## cubic Cs2LiInBr6 (Fm-3m)
PBE results
theoretical largest spacing between adjacent energy levels near the Fermi level: 2.022 eV
theoretical HOMO-LUMO gap: 1.567 eV